Relaxed structures from a DFT study of the gas-phase protolysis Sn(CH3)2(OH)2 + H2O → Sn(CH3)(OH)3 + CH4

They can include metastable forms and fragments. Learned potentials proposed many of the starting structures.

A free molecule (1 C, 6 H, 3 O and 1 Sn atoms, singlet), relaxed in ωB97X-D3(BJ):
11
pbc="F F F"
Sn 0.209 0.168 0.021
C -1.424 -1.139 -0.14
H -2.358 -0.565 -0.082
H -1.39 -1.869 0.68
H -1.376 -1.666 -1.103
O 1.866 -0.613 -0.669
H 2.598 -0.523 -0.047
O 0.576 0.685 1.873
H 0.674 1.639 1.973
O -0.064 1.834 -0.971
H 0.688 2.05 -1.535

The reactants' complex (2 C, 10 H, 3 O and 1 Sn atoms, singlet), relaxed in ωB97X-D3(BJ):
16
pbc="F F F"
Sn 0.148 -0.107 -0.434
C 1.28 -0.983 -1.989
H 2.262 -0.491 -2.044
H 0.767 -0.846 -2.952
H 1.423 -2.058 -1.81
C -1.781 -0.824 0.028
H -2.17 -0.238 0.871
H -2.452 -0.706 -0.835
H -1.738 -1.886 0.309
O 0.176 1.814 -0.808
H -0.153 2.298 -0.037
O 1.144 -0.332 1.286
H 2.098 -0.236 1.195
O -0.414 1.77 2.109
H -0.839 1.777 2.973
H 0.247 1.048 2.138
